compound, symmetry, functional, remark, net magnetization [μB per atom]
Zr₅ZnPb₃ intermetallic, "P6₃/mcm, #193", DFT (r2SCAN), -, 0.00
NaAgGa2O4, Pc, hybrid DFT (HSE06), -, 0.00
PtZr₄C₂Cl₃, "R3̄m, #166", DFT (r2SCAN), -, 0.00
Ni2W4O11Te2, I4/mmm, DFT (r2SCAN), the magnetic order is undecided, 0.06
Cs₂LaTh₅O₁₁N, "P3̄m1, #164", hybrid DFT (HSE06), -, 0.00
LaNi₂Ir₃ intermetallic, "Cm, #8", DFT (r2SCAN), the magnetic order is undecided, 0.18
titanium tungsten carbide (Ti₄WC₅), "P6₃/mmc, #194", DFT (r2SCAN), -, 0.00
Li₂CaBeAl₂N₄, "Pc, #7", HSEsol, -, 0.00
pyrochlore yttrium hafnate, "Fd3̄m, #227", DFT (PBEsol), -, 0.00
barium iridium oxide (Ba₄IrO₆), "R3̄c, #167", r2SCAN+rVV10, -, 0.00
Sr8Cu4(NO4)(AsO4)7, Pm, DFT (PBEsol), -, 0.00
Mn₄FeGa intermetallic, "C2/m, #12", DFT (r2SCAN), -, 0.00
lithium barium strontium antimonide (Li₂BaSrSb₂), "P3̄m1, #164", r2SCANh, -, 0.00
rubidium tantalum carbide (RbTa₉C₉), "P4/mmm, #123", DFT (r2SCAN), -, 0.00
PrNi₉In₂ intermetallic, "P4/mbm, #127", DFT (r2SCAN), 4f moments left out, 0.00
strontium telluride (Sr₄Te₃), "R3̄m, #166", r2SCAN+rVV10, -, 0.00
platinum ditelluride, "P2₁/c, #14", DFT (r2SCAN), -, 0.00
BaNi2P4, P6222, DFT (r2SCAN), -, 0.00
bismuth indium fluoride (BiInF₈), "P1̄, #2", HSE06+D3, -, 0.00
Sc6VO12, R-3, DFT (r2SCAN), -, 0.05
nickel iridium aluminum silicide (Ni₆IrAl₆Si₂), "R3̄m, #166", OFR2, -, 0.00
Zr2SbSe6, P-31m, r2SCAN+rVV10, -, 0.00
wurtzite beryllium monosulfide, -, HSE06+D3, -, 0.00
In₂₄GeBi₂₂Te, "Pmm2, #25", r2SCAN+rVV10, -, 0.00